r²SCAN predicts that Y2RuRh [P4/mmm] has a color coordinate L* of 73, a CIE a* of 2, a colour coordinate b* of 8 and a colour coordinate C* (CIELAB) of 9.